Compound	Space group	System	Functional	Result
barium copper germanide BaCuGe3	Fmm2	-	HSE06	DOS near E_F (about ±0.4 eV) 0.194 states/eV per atom
intermetallic YRu3AlSn	P-6m2	Cd on the Al site (Cd_Al), 1 out of 6	PBEsol	DOS near E_F (about ±0.4 eV) 1.150 states/eV per atom
intermetallic CaMgY2	P4mm	-	r2SCAN	DOS near E_F (about ±0.4 eV) 1.286 states/eV per atom
intermetallic BaAuIn3	I4mm	-	HLE17	DOS near E_F (about ±0.4 eV) 0.440 states/eV per atom
Ti6Al7	R-3m	-	HSE06	DOS near E_F (about ±0.4 eV) 0.374 states/eV per atom
TaMoS2Te2	Pm	-	HSE06	DOS near E_F (about ±0.4 eV) 0.399 states/eV per atom
titanium selenide Ti5Se4	I4/m	-	PBEsol	DOS near E_F (about ±0.4 eV) 0.737 states/eV per atom
uranium iron sulfide U2FeS5	C2/c	-	r2SCAN	DOS near E_F (about ±0.4 eV) 0.631 states/eV per atom; spin polarisation near the Fermi level 66.08 %; maximum atom-resolved spin moment 2.214 μB
intermetallic MoMnFeGa	F-43m	Sn on the Ga site (Sn_Ga), 1 out of 8	r2SCAN+rVV10	DOS near E_F (about ±0.4 eV) 0.349 states/eV per atom
manganese cobalt silicide Mn3CoSi	P213	-	LDA	DOS near E_F (about ±0.4 eV) 1.268 states/eV per atom; spin polarisation near the Fermi level 11.39 %; maximum atom-resolved spin moment 0.962 μB
Hf5Si3	P63/mcm	Rh substituting for Hf (15-fold site), 1 in 20	r2SCAN	DOS near E_F (about ±0.4 eV) 0.502 states/eV per atom
MgCd7Si4	P-43m	-	HSE06	DOS near E_F (about ±0.4 eV) 0.135 states/eV per atom